Simulation summary

Na3Tm5Ag2Te10 (#164) was studied in HSEsol, where its formation energy per atom equals -1.3 eV atom⁻¹.
Within HSE06 hybrid DFT, Cs2RbInCl6 (#225) is found to have a theoretical bandgap energy of 5.3 eV.
Co5Se4I2 (#115) was studied in r²SCAN+rVV10, where its mean atomic volume equals 23 Å^3/atom.
Cu3TaSe2S2 (#35) was studied in GGA-PBE, where its density ρ equals 5.50 g/cm³, its energy relative to the most stable decomposition products equals -2 meV per atom and its cohesive energy of the solid equals 4.33 eV atom⁻¹.
Within r2SCAN meta-GGA, CaZr(BO3)2 (R-3) is found to have a formation energy per atom of -3.2 eV atom⁻¹.
K2ZnCrF6 (#123) was studied in r²SCAN+U, where its density ρ equals 3.70 g/cm³ and its energy relative to the most stable decomposition products equals 51 meV per atom.
Within GGA-PBE, Ba2PbGeO6 (#225) (treated as non-magnetic) is found to have a mean atomic volume of 14 Å^3/atom.
SrCdGa (#187) was studied in r2SCAN meta-GGA, where its density ρ equals 5.54 g/cm³, its energy relative to the most stable decomposition products equals 57 meV per atom, its cohesive energy of the solid equals 2.34 eV atom⁻¹ and its DOS at E_F equals 0.43 per eV per atom.